Simulation summary

CuMoTi₂ (P4/mmm, tetragonal) was studied in BEEF-vdW, where its density of states within about 0.4 eV of the Fermi level equals 1.004 states/eV per atom.
Within GGA-PBEsol, ordered Sn₀.₅Si₀.₅O₂ (I4̄m2, tetragonal) is found to have a static dielectric constant of 28.4.